Calculations on ordered Ge₀.₅Si₀.₅SSe (space group C2) with GGA-PBEsol yield an orientationally averaged refractive index in the long-wavelength limit of 2.586.
With GGA-PBEsol, we obtain for Sr₂MgS₃ (space group P-3m1) an orientationally averaged refractive index in the long-wavelength limit of 2.288 and a linear birefringence (e-ray index minus o-ray index) of 0.007.
Calculations on Ag₃NbSe₂Te₂ (space group Cmm2) with GGA-PBEsol yield an orientationally averaged refractive index in the long-wavelength limit of 2.663.
Calculations on CsLaTe₂ (space group R-3m) with GGA-PBEsol yield an orientationally averaged refractive index in the long-wavelength limit of 2.519.
Calculations on ordered Ga₀.₈Al₀.₂N (space group I-4) with GGA-PBEsol yield an orientationally averaged refractive index in the long-wavelength limit of 2.373 and a linear birefringence (e-ray index minus o-ray index) of 0.000.
With GGA-PBEsol, we obtain for SrCa₂O₃ (space group P-3m1) an orientationally averaged refractive index in the long-wavelength limit of 1.971 and a linear birefringence (e-ray index minus o-ray index) of 0.002.
With r²SCAN, we obtain for MgBiS2I (space group C2/m) an orientationally averaged refractive index in the long-wavelength limit of 2.637.
With GGA-PBEsol, we obtain for KRbNa2Se2 (space group P4mm) an orientationally averaged refractive index in the long-wavelength limit of 1.998.
With r2SCAN+D3(BJ), we obtain for SiO₂ (space group C222₁) (uniaxially strained by +4.5% along [001]) an orientationally averaged refractive index in the long-wavelength limit of 1.458. Experimentally, unstrained SiO2 (amorphous, silica glass) has a refractive index of 1.459 (fibre).
With GGA-PBEsol, we obtain for ordered Ga₀.₁₂₅Al₀.₈₇₅P (space group P3m1) an orientationally averaged refractive index in the long-wavelength limit of 2.941.
With GGA-PBEsol, we obtain for rhombohedral KNbO₃ (uniaxially strained by +0.75% along [1-100]) an orientationally averaged refractive index in the long-wavelength limit of 2.347. Measurements on unstrained KNbO3 (Amm2) find a refractive index of 2.33 (at 633 nm).
Calculations on ordered K₀.₅Na₁.₅S (space group P-4m2) with GGA-PBEsol yield an orientationally averaged refractive index in the long-wavelength limit of 1.871 and a linear birefringence (e-ray index minus o-ray index) of 0.003.
With r²SCAN, we obtain for MgY₄Se₇ (space group Cm) (uniaxially strained by +1% along [010]) an orientationally averaged refractive index in the long-wavelength limit of 2.676.
Calculations on ordered CaS₀.₂Se₀.₈ (space group Immm) with GGA-PBEsol yield an orientationally averaged refractive index in the long-wavelength limit of 2.392.
Calculations on Sr₃Al₂O₆ (space group I4/mmm) with GGA-PBEsol yield an orientationally averaged refractive index in the long-wavelength limit of 1.931 and a linear birefringence (e-ray index minus o-ray index) of 0.016. As measured, Sr3Al2O6 (phase not stated) has a refractive index of 1.728 (at 589 nm).
Calculations on LuCuO₂ (space group R-3m) with GGA-PBEsol yield an orientationally averaged refractive index in the long-wavelength limit of 2.281 and a linear birefringence (e-ray index minus o-ray index) of -0.155.